lead zirconium oxide (PbZrO3) in Imma, substitutional Sc on the Zr site, 1 in 6
functional: r²SCAN
substitution energy: 2.18 eV